one-shot HSE06 on r2SCAN+rVV10 orbitals and geometries predicts that an unsupported (-111) nanosheet comprising 6 cationic layers of m-HfO2 (P21/c) (unpassivated, 44 Å² cell containing 2 In_Hf and 1 oxygen vacancy, dopants in the second cation layer from the surface) (remark: the same calculation in r2SCAN+rVV10 missed its lab check; includes a move of the O vacancy to the surface) has an In segregation energy from the middle of the slab, negative values favourable of -0.270 eV per In.
PBEsol on r2SCAN+rVV10 geometries predicts that an unsupported w-AlN(0001) film (P6_3mc, 7 cation layers) (2×2 supercell, 3 OH⁻ added on the face P points toward and 3 H⁺ on the opposite face, 1 substitutional In_Al per 33 Å² in the outermost cation layer of that opposite face) (remark: the same calculation in r2SCAN+rVV10 missed its lab check) has an In segregation energy from the middle of the slab, negative values favourable of -0.082 eV per In.